Computed values

Compound  Symmetry  Case  Functional  Remark  Result
orthorhombic PdS2  Pbca  O on S's site, in the growth that favours it most  r2SCAN+rVV10 with HSE06 band edges  -  formation energy ΔE_f with the Fermi level at the center of the bandgap 1.24 eV
moganite (SiO2)  C2/c  O vacancy, site 8f at 0.21 0.43 0.69, in the growth that favours it most  r2SCAN with HSE06 band edges  further charges may be stable  formation energy (charge 0, Fermi level at VBM) 1.14 eV
tetragonal BaPd2P4  I4/mmm  (211)-oriented surface, PdP-terminated, with P beneath  DFT (r2SCAN)  -  out-of-plane displacement of outer palladium atoms (positive away from the slab centre) -0.33 angstrom; out-of-plane displacement of outer phosphorus atoms (positive away from the slab centre) -0.21 angstrom
triclinic Ni7PdSi8  P-1  (010)-oriented surface, Ni-terminated, with Si and Ni beneath  DFT (r2SCAN)  -  isotropic surface stress f (tensile positive) 1.5 N/m
monoclinic SrMg9Ga3  C2/m  (001)-oriented surface, MgGa-terminated, with 2 Mg beneath and, on the other side, terminated by 2 Mg, with 2 Mg and SrGa2 beneath  DFT (r2SCAN)  -  surface energy averaged over both terminations 0.81 J/m^2; mean surface stress (f_xx + f_yy)/2 (tension positive) 0.9 N/m
Sr3Si4P6  P21/m  (011) surface, ending in Sr over Sr and SiP2  DFT (r2SCAN)  -  out-of-plane displacement of outer strontium atoms (positive away from the slab centre) -0.86 angstrom
rhombohedral LiTaF6  R-3  Li-site vacancy  r2SCAN with HSE06 band edges  -  PL band width W(300 K) for electron capture by the 0 state 1.00 eV
tetragonal ordered AgIn0.5Ga0.5Te2  I-4  (101)-oriented surface, Te-terminated, with Ga, Te and In beneath, from the bulk band edges  hybrid DFT (HSE06)  -  ionization energy 5.49 eV